formula	case	theory	B-O distance (bond to the leaving group) [Å]	magnitude of the imaginary frequency [cm-1]
third transition state in the aqueous cleavage of the B-O bond of B(OH)F-OSi(OH)3 (a cluster model of borosilicate glass) by water (helped by NH3)	3 further explicit waters, etchant at 1 mol/L, associative path; at this point: B-O breaks	B3LYP-D4/C-PCM	2.270	117